First-principles data

PBEsol ΔSCF on r²SCAN geometries predicts that a Si–Si defect pair (Si_B–Si_B) in cubic BAs (charge 0, atom: As with 2 B at 1.99 Å and 2 Si at 2.27 to 2.28 Å, 2.3 Å from the defect) (remark: such values missed their lab check; one k-point can split like atoms by about 0.3 eV) has a core-level As 3d binding-energy shift (relative to the perfect crystal) of -0.49 eV. HSE06 ΔSCF on r²SCAN geometries predicts that an Ir interstitial (Irᵢ) in cubic GaAs (charge -1, atom: As with 3 Ga at 2.43 Å, 2.2 Å from the defect) (remark: such values missed their lab check; one k-point can split like atoms by about 0.3 eV) has a core-level As 3d binding-energy shift (relative to the perfect crystal) of -0.78 eV.